{"compound": "Li17Mg5Pd7Ge7Te4", "space_group": "R3m, no. 160", "method": "r²SCAN+rVV10, for the best-conducting or the mean polarisation", "remark": "above a zero of ε1 at 1.84 eV that is too damped to count", "energy of the lowest plasmon for the best-conducting or the mean polarisation [eV]": 14.29}